Calculated properties

* Sn2MgSSe2 (space group P-3m1): LAK computed largest energy gap near the Fermi level 0.432 eV, computed gap between the highest occupied and lowest unoccupied levels 0.432 eV
* ScAlO3 (space group R3c): DFT-HSE06 computed largest energy gap near the Fermi level 6.611 eV, computed gap between the highest occupied and lowest unoccupied levels 6.611 eV
* Hg2K (space group Imma), Na_K defect, 1 out of 8: optB88-vdW N(E) within ~0.4 eV of EF 0.399 states/eV per atom
* GeSiO4 (space group P21/c), (001) surface, 9.3 Å film: DFT-r2SCAN (remark: doubtful: it includes the strain energy of another functional's geometry) specific surface energy 1.93 J m-2